r²SCAN predicts that orthorhombic SrCaCo₄Ga₄ [F222] (1/1 superlattice) has a mean distance from Ca to its 18 nearest neighbours of 3.310 Å.